DFT results

Cd2BN2Cl in C2/c / GGA-PBEsol / directionally averaged hole effective mass (harmonic mean) 0.984 mₑ / Hill-averaged shear modulus G_H 15.74 GPa / modulus of elasticity (Hill average) 43.41 GPa / VRH Poisson's ratio 0.380 / longitudinal wave speed c_L in a polycrystal 4.109 km/s